Computed values

FeGa₄ in P4/mmm, no. 123 by HSE06 (remark: doubtful) => highest zone-center phonon frequency of the computed cell 245.4 cm^-1
Fr₂NiF₆ in Fm-3m, no. 225 by HSE06 => computed smallest valence-to-conduction band gap at the same k-point 4.579 eV, median of the energy distribution of optical transitions 12.91 eV
Sn2As2Te5 in P-3m1, -1.5% biaxial strain in the (0001) plane, other dimensions held by rev-vdW-DF2 => E_strain 4.737 meV atom⁻¹, average in-plane stress (σ_xx + σ_yy)/2 (tensile > 0) -1.736 GPa
Mo3Zn in Pm-3n by HSE06 => Poisson's ratio (Voigt–Reuss–Hill average) 0.342, longitudinal acoustic velocity (polycrystalline average) 6.045 km s⁻¹, isotropic aggregate V_S 2.961 km s⁻¹, Debye characteristic temperature from elastic data 403.0 K
CaSnC2O6 in R-3 by SevenNet-l3i5 (machine-learned potential) => heat of formation -1.81 eV/atom
CrO in P42/mmc by r2SCAN => electron effective mass 0.94 m_e
MnCo₂Al in P4/mmm, no. 123 by r2SCAN => a 5.671 Å, c 5.659 Å, crystallographic density D_x 7.291 g/cm³, mean distance to the closest neighbouring atom 2.442 Å
VNi₃Se₄ in Imm2, no. 44 by PBEsol+DMFT => computed bandgap 0.00 eV